orthorhombic SrPtIn$_{2}$ (001) surface in Cmcm, 15.7 Å thick film by MACE-MPA-0 (machine-learned potential) → surface energy 0.74 J/m²
anticotunnite Na$_{2}$S (001) surface, 12.5 Å thick film by HSE06@PBE → computed smallest direct gap 2.887 eV
alpha-quartz GeO$_{2}$ (0001) surface in P3$_{1}$21, 11.5 Å thick film by DFT (PBE) → electron affinity 4.98 eV
rhombohedral BaSnPCl in R3m, 2D slab, 1L nanosheet by LAK (remark: doubtful) → ionization potential 5.06 eV
tetragonal Ge in P4$_{3}$2$_{1}$2 by HSE06@PBE → computed smallest direct gap 0.900 eV
trigonal ordered MoS$_{1.25}$Se$_{0.75}$ in P3m1, neutral Se antisite on the Mo site (site 4 of 4), 36-atom supercell by RPBE (remark: doubtful) → net spin moment of the cell 0.242 μB, largest spin moment on one atom 0.097 μB
trigonal Cd$_{2}$MgSeTe$_{2}$ (11$\bar{2}$0) surface in P3m1, 6.8 Å thick film by DFT (PBE) → mean distance to the nearest neighbour 2.690 Å, distance between the film's outermost nuclei 5.103 Å, shortest distance between two atoms 2.523 Å
monoclinic ordered GeSe$_{0.5}$Te$_{0.5}$ in P2$_{1}$/m by rev-vdW-DF2 → energy of formation -0.15 eV per atom
B2AlAsSb2 in P3m1, (11-20) surface, 7.6 Å film by SevenNet-l3i5 (machine-learned potential) → surface energy 0.81 J/m²
CsCl-type TlI in Pm-3m, neutral I vacancy, 32-atom cell by DFT (LDA) (remark: doubtful) → net spin moment of the cell 0.000 μB, largest spin moment on one atom 0.000 μB
anatase HfO$_{2}$, neutral vacant Hf site, 30-atom supercell by DFT (PBEsol) → net spin moment of the cell 4 μB, largest spin moment on one atom 0.516 μB
monoclinic TaNbV$_{2}$O$_{10}$ in Pm by PBE0 → computed band gap 3.46 eV
tetragonal Y$_{2}$PtZn (110) surface in P4/mmm, 10.1 Å thick film by DFT (r2SCAN) → surface energy 1.15 J/m²
tetragonal ordered Ge$_{2.5}$Si$_{0.5}$N$_{4}$ in I$\bar{4}$, O at the N position (next to 2 Ge and 1 Si), 6.25% O doping by DFT (LDA) (remark: doubtful: the cell isn't fully relaxed) → net spin moment of the cell 0.925 μB, largest spin moment on one atom 0.279 μB
HfTaNbC3 in Imm2, (010) surface, 9.0 Å film by DFT (PBE) → density of states within about 0.2 eV of the Fermi level 0.227 states/eV per atom
Sc3TiN4 in Pm-3m, neutral Sc-on-Ti antisite, 32-atom cell by DFT (PBE) → mean outward shift of the defect site's first shell of neighbours 0.062 Å, largest shift of a host atom 0.062 Å
Al2SeS in P-6m2, neutral S interstitial, 72-atom cell, from the pure elements by r²SCAN+D3(BJ) (remark: doubtful: it includes the strain energy of another functional's geometry) → defect formation energy -1.21 eV
CaCl2-type CaBr$_{2}$ (001) surface, 6.5 Å thick film by PBE+D3(BJ) (remark: doubtful: it includes the strain energy of another functional's geometry) → surface energy 0.52 J/m²
hexagonal ZrOsP in P$\bar{6}$2m, Ta at the Zr position, 16.7% Ta doping by DFT (r2SCAN) → lattice constant a 6.387 Å, lattice constant c 3.872 Å, mean distance from the doped site to its 15 nearest neighbours 2.959 Å, change in volume per atom -1.256 %
MoWReS$_{5}$Se, 2D slab by MACE-MPA-0 (machine-learned potential) → energy of mixing from Mo2ReS5Se and W2ReS5Se as such sheets 8.077 meV/atom
monoclinic TiSnS$_{4}$ in C2/m, 2D slab, 2 ML by DFT (LDA) (remark: doubtful) → density of states within about 0.2 eV of the Fermi level 0.189 states/eV per atom
cubic ordered Mg$_{2}$Si$_{0.75}$Ge$_{0.25}$ in Pm$\bar{3}$m by WC → energy of formation -0.20 eV per atom
BiSbSe$_{2}$Te, neutral Bi antisite on the Sb site in a sheet, 20-atom supercell by DFT (LDA) → height between the outermost atoms 7.256 Å, mean outward shift of the defect site's first shell of neighbours 0.064 Å, largest shift of a host atom 0.095 Å
orthorhombic Ca$_{2}$Ge (010) surface, 7.2 Å thick film by DFT (LDA) (remark: doubtful: it includes the strain energy of another functional's geometry) → surface energy 1.00 J/m²